## orthorhombic Co4Ge4Ti3 (space group Immm, orthorhombic)
r2SCAN + spin-orbit coupling results
magnetic anisotropy energy density: 0.17 MJ/m³
MCA energy: 0.040 meV per magnetic atom

## orthorhombic Fe4Ge4Hf3 (space group Immm, orthorhombic)
r2SCAN + spin-orbit coupling results
magnetic anisotropy energy density: 0.84 MJ/m³
MCA energy: 0.22 meV per magnetic atom

## hexagonal V2Zr (space group P63/mmc, hexagonal)
r2SCAN + spin-orbit coupling results
magnetic anisotropy energy density: 0.10 MJ/m³
MCA energy: 0.017 meV per magnetic atom
magnetic anisotropy field HK: 1.2 T
κ (magnetic hardness): 1.59
theoretical (BH)_max: 10 kJ/m³

## monoclinic NiPd6Pt2 (space group C2/m, monoclinic)
r2SCAN + spin-orbit coupling results
magnetic anisotropy energy density: 2.21 MJ/m³
MCA energy: 1.8 meV per magnetic atom
magnetic anisotropy field HK: 18 T
κ (magnetic hardness): 5.53
theoretical (BH)_max: 18 kJ/m³
spin magnetization: 0.30 T